Computed values

We ran r2SCANh on Y11CuGa20O48 (C2, no. 5) and found that its calculated smallest direct gap is 1.38 eV, its density is 5.78 g/cc and its decomposition energy (negative if stable) is 28 meV/atom.

When monoclinic lanthanum orthotantalate (P2_1/c, no. 14) is calculated with r2SCAN meta-GGA, the K_0 is 97 GPa.